DFT results

formula & space group & case & method & remark & substitution energy [eV] \\
\hline
K$_3$Au$_3$Sb$_2$ & R-3m, No. 166 & substitutional germanium on the antimony site, sublattice concentration 1/8 & PBE & doubtful & 1.0 \\